First-principles data

CoPd5 in Cmmm, no. 65, under 5 GPa | BLYP | magnetization M 0.59 μB/atom
Fe4CoRh in F-43m, no. 216 | DFT-HSE06 | D(E) averaged from about 0.2 eV below to about 0.2 eV above EF 0.263 states/eV per atom | near-EF spin polarization -14.03 % | Hill shear modulus 67.56 GPa | aggregate Young's modulus Y (VRH) 177.1 GPa | elastic constant C11 273.2 GPa | elastic constant C12 97.11 GPa
Re3Fe2Co3 in Pm, no. 6 | HISS | D(E) averaged from about 0.4 eV below to about 0.4 eV above EF 0.411 states/eV per atom | near-EF spin polarization -7.27 % | maximum local spin moment 3.378 μ_B
RhCo3C in Pm-3m, no. 221, at the lattice parameters of RhCo3N | DFT-PBEsol | compression modulus 207 GPa
NaLiZnS2 in P3m1, no. 156, biaxially strained by +0.75% in the (0001) plane | TASK | hole conductivity effective mass (directional harmonic mean) 0.981 m_e
MgSn2As2 in R-3m, no. 166 | DFT-PBEsol | volume 23.6 Å³/atom
Hf2ZrFe4Ge4 in Immm, no. 71 | DFT-r2SCAN (remark: doubtful) | E_form -0.44 eV/atom
TiNi2 in Immm, no. 71, at the lattice parameters of VNi2 | BEEF-vdW | D(E) averaged from about 0.2 eV below to about 0.2 eV above EF 0.789 states/eV per atom | mean Fermi velocity ⟨vF⟩ 3.414 10⁵ m/s